Simulation summary

According to r2SCAN, the 11 O atoms (those within 4 Å of the defect) at an O vacancy holding one H (charge -1; as H on metal; the missing O was bonded to 1 Ga and 2 Zn; nearest metals Ga at 1.7 Å, Zn at 1.9 Å, Zn at 2.1 Å, Ga at 3.2 Å and Ga at 3.6 Å) in amorphous InGaZnO4 (remark: not checked against measurements; a learned potential made the glass; it may ionize in a larger cell; metals trap two of the electrons, and in HSE06 such forms are almost never as stable as charge +1; without the cell's charged background, about 0.2 eV higher per unit of positive charge) has a mean initial-state ΔEB(O 1s) relative to the same atoms with no defect of 0.02 eV.